Computed values

Within r2SCAN, Al2Ba in P6/mmm, no. 191 is found to have a CIELAB lightness L* of 66, a redness (a*) of -9, a CIE b* of -14 and a C* (CIELAB color) of 17.
Within r2SCAN, Ag2Cu9La in R-3m, no. 166 is found to have a CIELAB lightness L* of 81, a redness (a*) of 3, a CIE b* of 3 and a C* (CIELAB color) of 5.
Within r2SCAN, Al2Pd3Mn in P4/mmm, no. 123 is found to have a CIELAB lightness L* of 78, a redness (a*) of -3, a CIE b* of 7 and a C* (CIELAB color) of 7.
Within r2SCAN, Sc2TiCu in P4/mmm is found to have a CIELAB lightness L* of 79, a redness (a*) of -2, a CIE b* of 8 and a C* (CIELAB color) of 8.
Sn5Cu6Ca3 in Immm, no. 71 was studied in r2SCAN, where its CIELAB lightness L* equals 79, its redness (a*) equals -1, its CIE b* equals 2 and its C* (CIELAB color) equals 2.
LaYPtZn in Amm2 was studied in r2SCAN, where its CIELAB lightness L* equals 77, its redness (a*) equals 9, its CIE b* equals 12 and its C* (CIELAB color) equals 15.
Ta3S2 in I4/mmm, no. 139 was studied in r2SCAN+rVV10, where its CIELAB lightness L* equals 79, its redness (a*) equals -1, its CIE b* equals 12 and its C* (CIELAB color) equals 12.
Within r2SCAN, Sn4GaCu3Ba2 in P-4m2, no. 115 is found to have a CIELAB lightness L* of 76, a redness (a*) of -1, a CIE b* of 1 and a C* (CIELAB color) of 1.
Within r2SCAN+rVV10, Sr4AsP2 in I-42d, no. 122 is found to have a CIELAB lightness L* of 52, a redness (a*) of 1, a CIE b* of -20 and a C* (CIELAB color) of 20.
Ru5Al6Ge in Immm was studied in r2SCAN, where its CIELAB lightness L* equals 77, its redness (a*) equals 0.00, its CIE b* equals 7 and its C* (CIELAB color) equals 7.
InZn2Ca3 in Cmmm, no. 65 was studied in r2SCAN, where its CIELAB lightness L* equals 79, its redness (a*) equals 0.00, its CIE b* equals -3 and its C* (CIELAB color) equals 3.
Within r2SCAN, AuBaO2 in P63/mmc, no. 194 is found to have a CIELAB lightness L* of 50, a redness (a*) of 1, a CIE b* of -7 and a C* (CIELAB color) of 7.
CaLa2Pt4Ga3 in P-4m2 was studied in r2SCAN, where its CIELAB lightness L* equals 72, its redness (a*) equals -2, its CIE b* equals 4 and its C* (CIELAB color) equals 4.
SnPdNiHf in F-43m, no. 216 was studied in r2SCAN, where its CIELAB lightness L* equals 73, its redness (a*) equals 6, its CIE b* equals 3 and its C* (CIELAB color) equals 6.
ZrRh2Zn in Fm-3m was studied in r2SCAN, where its CIELAB lightness L* equals 70, its redness (a*) equals 12, its CIE b* equals -9 and its C* (CIELAB color) equals 15.
MnNbSi in P4/nmm, no. 129 was studied in r2SCAN, where its CIELAB lightness L* equals 78, its redness (a*) equals -1, its CIE b* equals 4 and its C* (CIELAB color) equals 4.
AlGa2Pd6 in P42/mnm, no. 136 was studied in r2SCAN, where its CIELAB lightness L* equals 79, its redness (a*) equals 2, its CIE b* equals 5 and its C* (CIELAB color) equals 5.
V3Co4Ga in P4/mmm was studied in r2SCAN, where its CIELAB lightness L* equals 81, its redness (a*) equals 1, its CIE b* equals 1 and its C* (CIELAB color) equals 1.
Within r2SCAN, Al4PdTi3 in P4/mmm, no. 123 is found to have a CIELAB lightness L* of 77, a redness (a*) of 1, a CIE b* of 4 and a C* (CIELAB color) of 5.
Pd2SrGe in R-3m, no. 166 was studied in r2SCAN, where its CIELAB lightness L* equals 76, its redness (a*) equals 4, its CIE b* equals 6 and its C* (CIELAB color) equals 7.
Within r2SCAN, Pd3Ni4V in I4/mmm, no. 139 is found to have a CIELAB lightness L* of 88, a redness (a*) of 0.00, a CIE b* of 1 and a C* (CIELAB color) of 1.
ZnIr in C2/m, no. 12 was studied in r2SCAN, where its CIELAB lightness L* equals 80, its redness (a*) equals 1, its CIE b* equals -2 and its C* (CIELAB color) equals 2.
ordered MgIn4.5Ga0.5 in P4/mmm, no. 123 was studied in r2SCAN, where its CIELAB lightness L* equals 96, its redness (a*) equals 0.00, its CIE b* equals 0.00 and its C* (CIELAB color) equals 0.00.
Mg3Zn3Ga8 in Immm was studied in r2SCAN, where its CIELAB lightness L* equals 90, its redness (a*) equals 0.00, its CIE b* equals -1 and its C* (CIELAB color) equals 1.
Within r2SCAN, LaBa3Sb2O9 in P-3m1, no. 164 is found to have a CIELAB lightness L* of 40, a redness (a*) of 4, a CIE b* of 0.00 and a C* (CIELAB color) of 4.
Within r2SCAN, Zr5CuPb3 in P63/mcm is found to have a CIELAB lightness L* of 75, a redness (a*) of -2, a CIE b* of 2 and a C* (CIELAB color) of 3.
GaAu2Cu5 in I4/mmm, no. 139 was studied in r2SCAN, where its CIELAB lightness L* equals 86, its redness (a*) equals 5, its CIE b* equals 17 and its C* (CIELAB color) equals 17.
InNb3Ta2 in P4/mmm, no. 123 was studied in r2SCAN, where its CIELAB lightness L* equals 80, its redness (a*) equals 1, its CIE b* equals 2 and its C* (CIELAB color) equals 2.
Within r2SCAN, Zn2TiSi in P4/mmm, no. 123 is found to have a CIELAB lightness L* of 76, a redness (a*) of -1, a CIE b* of 1 and a C* (CIELAB color) of 1.
Ag5SiS4 in Pmmn, no. 59 was studied in r2SCAN, where its CIELAB lightness L* equals 52, its redness (a*) equals 3, its CIE b* equals -5 and its C* (CIELAB color) equals 6.
Within r2SCAN+rVV10, Bi2RhCa in P4/nmm, no. 129 is found to have a CIELAB lightness L* of 84, a redness (a*) of -3, a CIE b* of 15 and a C* (CIELAB color) of 15.
RhLa in Pnma, no. 62 was studied in r2SCAN, where its CIELAB lightness L* equals 80, its redness (a*) equals 3, its CIE b* equals 1 and its C* (CIELAB color) equals 3.